First-principles data

bare m-HfO2(-111) surface, Cl atom (bonded to O of the surface) of reacted Cl2 (split into Cl (on O) and Cl (on Hf)), θ = 0.76 nm⁻² | r²SCAN+rVV10 (remark: other products may be lower) | adsorbate–surface Cl–O bond length 1.68 Å | vertical position with respect to the top non-H surface atom prior to adsorption 1.2 Å